Computed values

V2NiGaN (space group P4/mmm, no. 123) was studied in PET-OMat-S (machine-learned potential), where its elastic constant C44 equals 90.05 GPa.
Ga4Te3Se (space group P3m1) was studied in PET-OMAD-S+D3(BJ) (machine-learned potential), where its elastic constant C44 equals 14.34 GPa and its Hill-averaged Poisson ratio equals 0.255.